Computed values

Q: What does GGA-PBEsol give for monoclinic Ni3AlAg2Cu9 (space group Cm, No. 8)?
A: The density of states within about 0.4 eV of the Fermi level is 0.525 states/eV per atom, the spin polarisation near the Fermi level is -1.91 %, the largest spin moment on one atom is 0.039 μB and the energy of mixing from NiAgCu3 and NiAlCu3 in the R3m structure is -30.81 meV/atom.

Task: estimate the BEEF-vdW result for Ti6SnPb (space group F4132) (remark: doubtful: it includes the strain energy of another functional's geometry).
Answer: formation energy -0.14 eV per atom

Task: estimate the HSEsol result for a rhombohedral Sc2SbTe(11-20) slab (space group R3m, No. 160) (8.1 Å film).
Answer: density of states within about 0.2 eV of the Fermi level 0.361 states/eV per atom

Q: What does PET-OMAD-S (machine-learned potential) give for Mg6SiCTe2 (space group Fm-3m) (remark: doubtful: the cell and its end members may not have kept one structure)?
A: The energy of mixing from Mg3CTe and Mg3SiTe in the Pm-3m structure is -26.11 meV/atom.

Q: What does r2SCAN+SOC give for ZnMoN2 (space group P63mc)?
A: The formation energy is -0.43 eV per atom.

Q: What does HSE06 hybrid DFT give for monoclinic Ca2GaGeAs (space group P21/m, No. 11)?
A: The computed smallest direct gap is 0.982 eV.

Q: What does GGA-PBEsol give for a rhombohedral Ba2AuN(11-20) slab (space group R-3m, No. 166) (18.0 Å film)?
A: The surface energy is 0.49 J/m².

Task: estimate the HISS result for a gold-on-tungsten substitution in tetragonal CaWO4 (space group I41/a, No. 88) (1 in 8).
Answer: computed gap between filled and empty levels 0.813 eV, net spin moment of the cell 3 μB and largest spin moment on one atom 0.545 μB